Calculations on ZnCdMg2S4 in P-42m, No. 111 with r2SCAN meta-GGA yield an ε(0) of 7.5.

With MACE-MPA-0 (machine-learned potential), we obtain for AgPtSc2 in P4/mmm, No. 123 a lowest optical-branch frequency at the BZ center (negative for an imaginary mode) of 72.22 cm^-1.